Calculated properties

Cr3GeN (space group Pmc21) by r²SCAN -> net magnetic moment μ 0.0 μ_B/atom
β-lithium aluminate by GGA-PBE -> crystallographic density Dx 2.63 g/cm3, decomposition energy (negative if stable) -90 meV/atom, cohesive energy per atom 5.54 eV per atom [lab value: density 2.685 g/cm³ (β, orthorhombic)]
Na2Cr3Si2O8 (space group I4) by r²SCAN+U -> crystallographic density Dx 3.49 g/cm3, decomposition energy (negative if stable) 305 meV/atom
MnMgHF3 (space group Cc) by r²SCAN+U -> crystallographic density Dx 3.32 g/cm3
Ni3Bi2S2 (space group Pmm2) by r²SCAN+rVV10 -> formation enthalpy -0.2 eV per atom
HfOClF (space group P4_2/mmc) by r²SCAN -> computed bandgap 3.8 eV
Ta3B3C (space group Cmcm) by r²SCAN -> formation enthalpy -0.8 eV per atom
LiCa7 (space group Im-3m) by r²SCAN -> formation enthalpy 0.0 eV per atom
VCaSiO5 (space group Cc) by r²SCAN -> atomic volume 11 Å³/atom
Sb3AsS6 (space group P-1) by r²SCAN+rVV10 -> formation enthalpy -0.3 eV per atom
MgSiSe3 (space group P4_2/mnm) by HSE06 -> computed smallest valence-to-conduction band separation at the same k-point 3.36 eV
BaNiN (space group Pnma) by r²SCAN+rVV10 -> crystallographic density Dx 5.82 g/cm3, cohesive energy per atom 4.57 eV per atom, density of states at the Fermi level 0.11 per eV per atom
Li4BN2I (space group I41/amd) by r²SCAN -> B0 30 GPa
Ti2V2AlC3 (space group P3m1) by r²SCAN -> net magnetic moment μ 0.0 μ_B/atom
Co5TiSi2 (space group P4/mmm) by r²SCAN -> crystallographic density Dx 7.41 g/cm3, decomposition energy (negative if stable) 24 meV/atom, cohesive energy per atom 5.15 eV per atom, density of states at the Fermi level 0.40 per eV per atom
Fe2LiF6 (space group C2) by r²SCAN+U -> largest atom-resolved magnetic moment 4.09 μB, μ_0M_s 0.12 T, magnetic energy difference ΔE = E_other − EFM (lowest-energy other order) -50.8 meV per magnetic atom